Calculated properties

G0W0@ωB97X-D3(BJ)//ωB97X-D3(BJ) gives gaseous SiMeEt (name: ethyl(methyl)silicon) an electron binding energy of occupied level 1, numbered downward from the highest with degenerate levels taken together of 8.2 eV, an electron binding energy of occupied level 2, numbered downward from the highest with degenerate levels taken together of 10.6 eV, an electron binding energy of occupied level 3, numbered downward from the highest with degenerate levels taken together of 12.8 eV, an electron binding energy of occupied level 4, numbered downward from the highest with degenerate levels taken together of 14.2 eV, an electron binding energy of occupied level 5, numbered downward from the highest with degenerate levels taken together of 15.4 eV and an electron binding energy of occupied level 6, numbered downward from the highest with degenerate levels taken together of 15.6 eV.